| crystal | symmetry | case | method | remark | result |
|---|---|---|---|---|---|
| WTe2 | P-6m2 | -1% biaxial strain in the (0001) plane | r²SCAN+rVV10 | - | theoretical E_g^dir 1.205 eV |
| Y5Ga3 intermetallic | #193 | - | r²SCAN+rVV10 | - | density of states N(E) averaged over approximately E_F ± 0.4 eV 1.040 states/eV per atom |
| PdAuAgSn2 intermetallic | #156 | - | PET-OMat-S (machine-learned potential) | - | formation enthalpy -0.16 eV atom⁻¹ |
| Ti2Co2Pd2GaAl | #115 | - | PBEsol+DMFT | - | maximum dynamically screened moment of a d shell in the paramagnetic state 0.684 Bohr magnetons; largest instantaneous d-shell magnetic moment 1.587 Bohr magnetons; quasiparticle mass enhancement 1.897 |
| PtCo2PdNi4 | Pmmm | - | DFT-PBEsol | - | cell volume per atom 11.6 Å3/atom |
| HfTiGe | P4/nmm | on the lattice of HfTiSi | hybrid DFT (HSE06) | - | density of states N(E) averaged over approximately E_F ± 0.2 eV 0.524 states/eV per atom |
| PdAu4 | Immm | - | BEEF-vdW | - | cell volume per atom 18.0 Å3/atom |
| Fe4Pt | I4/m | spins parallel | DFT (r2SCAN) | - | theoretical electronic band gap 0.00 eV |
| K4Au4SnSi (potassium gold tin silicide) | #5 | - | DFT (r2SCAN) | - | formation enthalpy -0.32 eV atom⁻¹ |
| Hf2CoIn intermetallic | #123 | in the ferromagnetic phase | RPA@PBEsol | doubtful: it includes the strain energy of another functional's geometry | formation enthalpy -0.23 eV atom⁻¹ |
| CF4 (carbon tetrafluoride) | #15 | under an applied pressure of 8 GPa | DFT (LDA) | - | cell volume per atom 8.8 Å3/atom |
| Lu2NiIrAl4 intermetallic | #38 | biaxially strained by +1.5% in the (010) plane | DFT (r2SCAN) | - | largest Ni–ligand distance in the first coordination shell 3.010 Å; ε_⊥ (normal to the (010) plane) -1.205 % |